Simulation summary

Q: What does HISS give for Sb substituting for Sn (site 2 of 4) in VSn4S3Se7 [P3m1] (1 in 12)?
A: The max. atomic spin moment m_s is 2.051 Bohr magnetons.

Task: estimate the r2SCAN result for the (10-10) K2MnGeF6 surface [No. 148] (d_slab = 3.5 Å).
Answer: max. atomic spin moment m_s 4.054 Bohr magnetons

Q: What does MS1 give for the (001) ZnVO3 surface [No. 2] (d_slab = 15.0 Å)?
A: The max. atomic spin moment m_s is 1.006 Bohr magnetons.

Task: estimate the HISS result for the (101) surface of Cu2CoBr4 [I-42m] (14.8 Å film).
Answer: max. atomic spin moment m_s 2.699 Bohr magnetons

Task: estimate the HSE06 result for Mo substituting for Sn in α-SnO [P4/nmm] (1 in 16) (remark: doubtful: differences from other cells or methods may come from unequal k-meshes, smearings or other settings).
Answer: max. atomic spin moment m_s 2.165 Bohr magnetons

Task: estimate the r2SCAN result for As_S (next to 1 Mg and 3 Y) in Mg2Y3CrS8 [No. 166] (1 of 16 replaced).
Answer: max. atomic spin moment m_s 2.980 Bohr magnetons

Q: What does r2SCAN+D3(BJ) give for Li10C19PO20 [No. 8] (remark: doubtful: it relaxed to a cell whose proportions differ from the given one's by over 8%)?
A: The max. atomic spin moment m_s is 0.138 Bohr magnetons.

Task: estimate the HSE06 result for Hf3CrAl2C2 [No. 156].
Answer: max. atomic spin moment m_s 2.465 Bohr magnetons

Task: estimate the PBEsol result for MnAuCuAl [No. 216].
Answer: max. atomic spin moment m_s 3.522 Bohr magnetons, magneto-crystalline anisotropy energy per atom (positive values indicate an easy axis) 0.000 meV atom⁻¹, magnetocrystalline anisotropy constant K (K > 0 for an easy axis) 0.000 MJ/m³ and atomic orbital magnetic moment (most magnetic element) 0.009 Bohr magnetons

Task: estimate the optB88-vdW result for the (001) Tl2ReCl2Br4 surface [No. 12] (d_slab = 11.8 Å) (remark: not the ground state).
Answer: max. atomic spin moment m_s 2.239 Bohr magnetons

Q: What does r2SCAN give for Cr2CoGaO6 [R3] (remark: doubtful: the moment doesn't fit the electron count, so bands are partly filled on this k-mesh)?
A: The max. atomic spin moment m_s is 2.989 Bohr magnetons.

Task: estimate the HISS result for the (001) CoVO4 surface [No. 12] (d_slab = 5.9 Å).
Answer: max. atomic spin moment m_s 1.873 Bohr magnetons

Q: What does EV93 give for the (110) surface of LiNbFeSn [F-43m] (8.6 Å film)?
A: The max. atomic spin moment m_s is 2.174 Bohr magnetons.

Q: What does TASK give for SrRuCoO6 [No. 149] (remark: doubtful)?
A: The max. atomic spin moment m_s is 1.322 Bohr magnetons.

Task: estimate the HSEsol result for the (001) V2Se3 surface [No. 2] (d_slab = 7.8 Å) (remark: not the ground state).
Answer: max. atomic spin moment m_s 2.199 Bohr magnetons

Task: estimate the r2SCAN result for the (001) surface of IrCo8 [I4/mmm] (3.5 Å film).
Answer: max. atomic spin moment m_s 2.044 Bohr magnetons

Q: What does r2SCAN give for MnPtSe4 [No. 12] (remark: not the ground state)?
A: The max. atomic spin moment m_s is 3.458 Bohr magnetons.

Task: estimate the r2SCAN+D3(BJ) result for the (010) Sc2V2O7 surface [No. 12] (d_slab = 13.3 Å).
Answer: max. atomic spin moment m_s 0.830 Bohr magnetons

Task: estimate the r2SCAN result for the (11-20) surface of NiCu3 [R-3m] (3.7 Å film).
Answer: max. atomic spin moment m_s 0.734 Bohr magnetons

Q: What does r2SCAN give for TmAl3B4O12 [No. 155] (remark: doubtful: the cell isn't fully relaxed)?
A: The max. atomic spin moment m_s is 1.909 Bohr magnetons.

Q: What does HSE06 give for a (001)-oriented slab of AgNiO2 (thickness ≈ 7 Å, indices referred to the ordered cell)?
A: The max. atomic spin moment m_s is 0.933 Bohr magnetons.

Task: estimate the r2SCAN+D3(BJ)-ATM result for the (11-20) La2RuAlO6 surface [No. 148] (d_slab = 5.5 Å).
Answer: max. atomic spin moment m_s 1.807 Bohr magnetons

Task: estimate the rVV10 result for neutral Vac_Br in NbOBrI2 [No. 5] (simulation box of 30 atoms) (remark: doubtful: differences from other cells or methods may come from unequal k-meshes, smearings or other settings).
Answer: max. atomic spin moment m_s 0.136 Bohr magnetons

Task: estimate the r2SCAN result for a (0001)-oriented slab of V3Ru2Fe2 (ca. 12 Å thick, in the ordered crystal's own setting, outermost Fe sites occupied by Ni).
Answer: max. atomic spin moment m_s 2.689 Bohr magnetons

Q: What does PBEsol give for the (100) CrIr2Rh surface [No. 119] (d_slab = 3.8 Å) (remark: doubtful: this method may have relaxed the cell to another structure than the given one)?
A: The max. atomic spin moment m_s is 2.103 Bohr magnetons.

Task: estimate the r2SCAN+rVV10 result for the (010) Ga2MnWO8 surface [No. 65] (d_slab = 10.0 Å).
Answer: max. atomic spin moment m_s 2.649 Bohr magnetons

Q: What does r2SCAN give for a neutral O vacancy (site 2 of 2) in K2PbCr2O8 [R-3m] (26-atom cell) (remark: doubtful)?
A: The max. atomic spin moment m_s is 1.317 Bohr magnetons.

Q: What does PBEsol+U give for Na2Mn3Cl8 [No. 166]?
A: The max. atomic spin moment m_s is 4.741 Bohr magnetons.

Task: estimate the r2SCAN result for the (110) surface of ScZrRuCo [P4mm] (6.7 Å film) (remark: doubtful).
Answer: max. atomic spin moment m_s 1.339 Bohr magnetons

Q: What does HSE03 give for a (10-10)-oriented slab of CoPt2O6 (thickness ≈ 13 Å, indices referred to the ordered cell)?
A: The max. atomic spin moment m_s is 3.090 Bohr magnetons.

Task: estimate the PBEsol result for Co_Ni in ScNi4Cd [No. 216] (1 of 16 replaced) (remark: doubtful: two programs disagree under PBEsol).
Answer: max. atomic spin moment m_s 0.648 Bohr magnetons

Task: estimate the r2SCAN+rVV10 result for Fe_Ti (6-fold site) in eta-carbide-type Ti4Cu2O (1 of 16 replaced).
Answer: max. atomic spin moment m_s 3.024 Bohr magnetons